{"formula": "Al2CeSi2", "sg": "P-3m1", "xc": "r2SCAN", "volumetric mass density [g/cm³]": 3.91, "energy above the convex hull of competing phases [meV/atom]": -2, "cohesive energy (E_coh) [eV per atom]": 4.52, "density of states at the Fermi energy [per eV per atom]": 0.48}
{"formula": "Ti2Fe4O9", "sg": "P1", "xc": "r2SCAN+U", "ΔE_f [eV per atom]": -2.29}
{"formula": "WMnYRbO6", "sg": "P2_1", "xc": "r2SCAN", "V/N [Å³ per atom]": 14.1}
{"formula": "Fe5ZrSi3", "sg": "P4/mmm", "xc": "PBEsol+DMFT at 600 K with a fixed double counting", "spectral weight on magnetic ions normalised to the total at the poorer edge of the DMFT energy gap, assigned 0 if there is no gap or a broad band sets it [%]": 0.00}
{"formula": "Mg2SnGeP4", "sg": "I-4", "xc": "r2SCAN", "ΔE_f [eV per atom]": -0.40}
{"formula": "CuCd2InSe4", "sg": "I-42m", "xc": "AFQMC on cohesion (with the RPA's size correction)", "atomisation energy per atom calculated with AFQMC [eV per atom]": 3.02, "relative correlation contribution to the cohesive energy [%]": 44}
{"formula": "Hg5Te4S", "sg": "R3m", "xc": "HSE06+D3", "V/N [Å³ per atom]": 31.7}
{"formula": "Zr4CN3", "sg": "R-3m", "xc": "r2SCAN", "ΔE_f [eV per atom]": -1.73}
{"formula": "Al2Ba3N4", "sg": "Pnna", "xc": "G0W0 with the Bethe-Salpeter equation (from r2SCAN)", "lowest zero-momentum exciton energy E_X (G0W0/BSE) [eV]": 2.66, "calculated exciton binding energy included in the optical gap [eV]": 0.23}
{"formula": "ZnCu2O4", "sg": "I4_1/amd", "xc": "HSE06", "K_HSE06 [GPa]": 86.9, "shear modulus (HSE06) [GPa]": 43, "elastic modulus E at the HSE06 level [GPa]": 112}
{"formula": "AgNa2F4", "sg": "P2_1/c", "xc": "r2SCAN", "volumetric mass density [g/cm³]": 4.06, "energy above the convex hull of competing phases [meV/atom]": -12, "cohesive energy (E_coh) [eV per atom]": 3.49}
{"formula": "Tm2IrGa3", "sg": "P63/mmc", "xc": "r2SCAN", "shear modulus of elasticity [GPa]": 60, "modulus of elasticity in tension [GPa]": 150.5}
{"formula": "InTcZr2", "sg": "P4/mmm", "xc": "r2SCAN", "total magnetic moment per atom [μB/atom]": 0.00}
{"formula": "TeBr", "sg": "C2/m", "case": "(40-3) surface", "xc": "r2SCAN+rVV10", "specific surface energy [J/m^2]": 0.18}
{"formula": "ZnCu2SiS4", "sg": "Pmn2_1", "xc": "HSE06", "calculated minimum direct band gap [eV]": 2.64, "volumetric mass density [g/cm³]": 3.95, "energy above the convex hull of competing phases [meV/atom]": -24, "expt.": "smallest direct gap 3.48 eV (wurtz-stannite, single crystal, E parallel to c, extrapolated to 0 K, piezoreflectance), density 3.97 g/cm³ (orthorhombic wurtz-stannite, calculated from X-ray cell)"}
{"formula": "zincblende CuI", "xc": "r2SCAN", "ΔE_f [eV per atom]": -0.19, "expt.": "formation enthalpy -67.8 kJ/mol (298.15 K)"}
{"formula": "IrGe2", "sg": "Fm-3m", "case": "(110) facet", "xc": "r2SCAN", "workfunction [eV]": 4.74}
{"formula": "La2InGe2", "sg": "P4/mbm", "case": "(100) surface", "xc": "r2SCAN", "workfunction [eV]": 3.55}
{"formula": "Al16Rh7Zr6", "sg": "Fm-3m", "xc": "r2SCAN", "V/N [Å³ per atom]": 15.9}
{"formula": "Ni2V4O9", "sg": "Cc", "xc": "r2SCAN+U", "shear modulus of elasticity [GPa]": 89, "modulus of elasticity in tension [GPa]": 233}
{"formula": "CaCo3Si2", "sg": "Imma", "xc": "r2SCAN", "volumetric mass density [g/cm³]": 5.57, "energy above the convex hull of competing phases [meV/atom]": 52, "cohesive energy (E_coh) [eV per atom]": 4.67, "density of states at the Fermi energy [per eV per atom]": 0.42}
{"formula": "ZnCo8Zr3", "sg": "R3m", "case": "double counting: fixed, kelvin: 600", "xc": "r2SCAN+DMFT at 600 K with a fixed double counting", "spectral weight on magnetic ions normalised to the total at the poorer edge of the DMFT energy gap, assigned 0 if there is no gap or a broad band sets it [%]": 0.00}
{"formula": "P4S10", "sg": "P-1", "xc": "r2SCAN+rVV10", "V/N [Å³ per atom]": 24.9}
{"formula": "In2Bi3Se7I", "sg": "Pnma", "xc": "r2SCAN+rVV10", "volumetric mass density [g/cm³]": 6.78, "energy above the convex hull of competing phases [meV/atom]": -6, "cohesive energy (E_coh) [eV per atom]": 3.11}